First-principles data

Within r2SCAN, the VFePt₂ (100) surface (Pmmn) (8.6 Å film) (remark: doubtful) is found to have an E_vac − EF of 4.9 eV.
Within LDA, Pb₃GeSe₄ (C2/m) (remark: doubtful: it includes the strain energy of another functional's geometry) is found to have an E_f of -0.3 eV atom⁻¹.
Within r2SCAN, Ti_Ga in D03 Fe₃Ga (1 in 8) (remark: doubtful) is found to have a N(E) within ~0.4 eV of EF of 0.673 states/eV per atom, a spin polarization near the Fermi level of -48.68 %, a total spin moment ms of the cell of 59.94 μB and a maximum local spin moment of 2.745 μB.
Within PBEsol, Lu_Au in L10 AuCu (P4/mmm) (1 in 16) (remark: doubtful) is found to have an a-axis lattice constant of 2.887 Å.
Ti_Zr (site 3 of 3) in Zr₁₀Ga₆C (P3̄1m) (10% Ti) was studied in r2SCAN, where its a-axis lattice constant equals 8.067 Å, its lattice constant c equals 5.719 Å, its ⟨dNN⟩ at the dopant site equals 2.138 Å and its relative variation of the volume per atom equals -1.553 %.
Hf₃SnO₈ (P4̄3m) was studied in QSGW, where its calculated bandgap energy equals 6.7 eV.
Within HSE06, GeSb₂SeTe₃ (Cm) is found to have a calculated largest eigenvalue gap in the neighborhood of the Fermi level of 0.386 eV and a calculated gap between the highest occupied and lowest unoccupied levels of 0.386 eV.
Within BLYP, Ti_Mg⁰ in MgTiCu₄ (P4/mmm) (24-atom cell) (remark: doubtful) is found to have a total spin moment ms of the cell of 1.845 μB.
Within HSE06, the LaFeSi₃ (100) surface (I4mm) (4.1 Å film) is found to have an E_vac − EF of 3.6 eV.
B₂PAs (I4̄2d) was studied in HSE06, where its V/N equals 13 Å³ per atom.
Within PET-MAD-S 1.6 (machine-learned potential), the In₄GaP₂As₃ (100) surface (C2) (4.7 Å film) is found to have a surface energy σ of 1.0 J/m^2.
Mg_Co in CoNiSi (Pnma) (1 in 8) was studied in HSE06, where its N(E) within ~0.4 eV of EF equals 0.384 states/eV per atom.
Sc₈FeCu₂ (C2/m) was studied in HSE06, where its N(E) within ~0.4 eV of EF equals 0.405 states/eV per atom.
Within PBEsol, the ordered Mg₀.₅Hg₀.₅I (112̄0) surface (R3̄m) (10.2 Å film) is found to have a conduction band minimum below the vacuum level of 3.4 eV.
Within rVV10, a neutral Br vacancy (site 2 of 2) in PtBr2I2 (P-1) (30-atom cell) is found to have a total spin moment ms of the cell of 1 μB and a maximum local spin moment of 0.302 μB.
Within r2SCAN, Sb_Ta in Ta₄N₅ (I4/m) (25% Sb) is found to have an a-axis lattice constant of 7.110 Å, a lattice constant c of 4.242 Å, an avg. dopant–NN distance (6 neighbors) of 2.163 Å and a relative variation of the volume per atom of 6.616 %.
Pb substituting for Zr (8-fold site) in Zr5Ge3O (P-31m) (1 in 30) was studied in MS1, where its N(E) within ~0.4 eV of EF equals 0.460 states/eV per atom.
CaSn₂Ge₂O₉ (C2) was studied in r2SCAN, where its E_f equals -2.0 eV atom⁻¹.
CaPdBi (F-43m) was studied in r2SCAN-L (remark: doubtful: it includes the strain energy of another functional's geometry), where its E_f equals -0.7 eV atom⁻¹.
Within OFR2, Zr₃SiO₈ (I4̄2m) is found to have a calculated largest eigenvalue gap in the neighborhood of the Fermi level of 4.057 eV and a calculated gap between the highest occupied and lowest unoccupied levels of 4.057 eV.
As_P in BaSrPd₂P₂ (P3̄m1) (1 in 8) was studied in r2SCAN, where its N(E) within ~0.4 eV of EF equals 0.533 states/eV per atom.
N_B in CrB₄ (Immm) (1 in 24) was studied in PBEsol, where its energy of substitution equals 2.3 eV.
Within r2SCAN, the (11-20) surface of CuTiGe (P63mc) (4.1 Å film) is found to have a mean distance to the closest neighbouring atom of 2.566 Å, an extent of the slab's atomic coordinates along the surface normal of 2.451 Å and a minimum distance between any two atoms of 2.556 Å.
A (100) slab of V₂Al₃ (about 9 Å thick ({310} on the underlying cubic axes), with Ga for the outermost Al) was studied in PBEsol+DMFT, where its largest long-lived d-shell local moment in the paramagnetic state equals 0.818 μB, its maximum instantaneous local moment of a d shell equals 2.181 μB and its quasiparticle mass renormalization equals 1.500.